{"formula": "MgCd2Se3", "sg": "P2_1", "case": "In on the Mg site (In_Mg), substitution level 1/4", "xc": "SevenNet-0 (machine-learned potential)", "ΔE_sub [eV]": 1.36}
{"formula": "lead zirconate titanate 50/50 (Pb2ZrTiO6)", "sg": "Imm2", "xc": "LDA", "enthalpy of formation [eV/atom]": -2.66}